Within r2SCAN with a full core hole, an O atom (neighbours In at 2.02 Å (which has 4 O), In at 2.06 Å (5 O), In at 2.16 Å (6 O)) in amorphous In-Ga oxide (In:Ga = 1:1) (defect-free, quenched sample 1, 1 eV broadening, energy scale calibrated to ZnO's measured peak) (remark: not checked against measurements; a learned potential made the glass) is found to have a X-ray absorption cross-section σ at O K-edge peak 1 of 3 of 0.93 Mb, an O K-edge absorption cross section at the 2nd of 3 peaks of 0.70 Mb and a maximum cross-section of the 3rd of 3 peaks in the O K-edge absorption spectrum of 0.62 Mb.